crystal  symmetry  case  theory  remark  result
CsMgP  P4/nmm  -  WC  doubtful: it includes the strain energy of another functional's geometry  formation energy -0.67 eV per atom
ZnCdGeSe4  I-4  -  vdW-DF-cx  doubtful: it includes the strain energy of another functional's geometry  formation energy -0.42 eV per atom
Sr2HgO2Br2  C2/m  -  DFT (PBEsol)  -  lowest optical phonon at the zone centre (negative if imaginary) 55.50 cm⁻¹; mean electronic relative permittivity 4.028; long-wavelength refractive index (mean over directions) 2.007
Ag2In2TeSe3  C2  -  OFR2  -  formation energy -0.42 eV per atom
Au3Cu  Pm-3m  -  r2SCAN meta-GGA  -  mean Fermi velocity 8.980 10⁵ m/s; Drude plasma energy (mean over directions) 7.473 eV; resistivity times mean free path, ρλ (mean over directions) 10.22 10⁻¹⁶ Ω m²
ZnSiN2  R3m  -1% isotropic strain within the (10-10) plane  PET-OMat-S+D3(BJ) (machine-learned potential)  -  volume 10.4 Å³ per atom
MoRuHg  I4mm  -  r2SCAN meta-GGA  -  volume 16.7 Å³ per atom
Ru3Zr2Si  P-3m1  -  SCAN+rVV10  -  formation energy -0.79 eV per atom
PbSiGe2  Pmm2  -  HSE06 hybrid DFT  -  formation energy 0.24 eV per atom
CsRbHgGeSe4  I-4  -  B3LYP  doubtful: it includes the strain energy of another functional's geometry  energy of mixing from Rb2HgGeSe4 and Cs2HgGeSe4 in the I-4 structure 11.95 meV/atom
InSe  C2/m  -  HSE06+D3(BJ)  -  volume 27.7 Å³ per atom
dolomite-type CdMgC2O6  R-3  -  HSEsol  -  computed smallest direct gap 6.542 eV